DFT results

r2SCAN on r2SCAN+rVV10 geometries gives a free-standing (110) film of 6 cation layers cut from tetragonal (P42/nmc) HfO2 (indexed on a 3.6 × 3.6 × 5.2 Å cell, with 1 HCl taken up on each face per 26 Å² cell) (remark: not checked against measurements; the film left that phase as it relaxed, and what it became depends on the search; sensitive to the arrangement of H) a magnitude of the difference between its faces' vacuum levels of 0.00 eV.
PBEsol on r2SCAN+rVV10 geometries gives a free-standing (011) film of 8 cation layers cut from monoclinic (P21/c) ZrO2 (with 3 × (O replaced by NH) on each face per 38 Å² cell) (remark: not checked against measurements; sensitive to the arrangement of H) a magnitude of the difference between its faces' vacuum levels of 0.00 eV.
r2SCAN+rVV10 gives an isolated slab with 5 metal-atom layers built from bulk P21/c Hf0.5Zr0.5O2 in the (111) orientation (cations ordered in alternating Hf and Zr planes, 3 NH3 per surface, in-plane cell area 49 Å²) (remark: not checked against measurements; sensitive to the arrangement of H) a magnitude of the difference between its faces' vacuum levels of 0.60 eV and a change in ionisation energy from the bare film (from the bulk band edge, mean of both faces) of -2.49 eV.
PBEsol on r2SCAN+rVV10 geometries predicts that a free-standing rutile (P42/mnm) TiO2(101) slab with 6 cation layers (2×1 slab model with a 50 Å² cross section, 3 H2O added to each of its two faces) (remark: not checked against measurements; sensitive to the arrangement of H) has a magnitude of the difference between its faces' vacuum levels of 0.07 eV.